Calculated properties

indium zinc oxide (amorphous, 2 In per 1 Zn), In atom (bonded to 6 O at 2.13 to 2.38 Å), defect-free, melt-quenched sample 5 | HSE06 on r²SCAN geometries (remark: such values missed their lab check, which had only other elements; a learned potential made the glass) | ¹¹⁵In C_Q 131 MHz
titanium [P63/mmc], As substituting for Ti at the I2 intrinsic stacking fault on (0001) | r2SCAN meta-GGA (remark: this method probably overstates the magnetism) | μ(As) at the nearest site to the fault plane 0.00 μB